Simulation summary

[Co(NH₂OH)₂(H₂O)₄]²⁺ complex in water, octahedral, quartet, ligand bound by 1 O on N and 1 amine N, protonated at O on N and amine N; ligand, in any protonation state: hydroxylamine / B3LYP-D4/C-PCM with 12 explicit outer waters / mean bond length from Co to the ligand's O on N: 2.091 Å / mean bond length from Co to the ligand's amine N: 2.159 Å / mean bond length from Co to water: 2.150 Å / number of hydrogen bonds donated to the outer waters: 10 / number of hydrogen bonds accepted from the outer waters: 4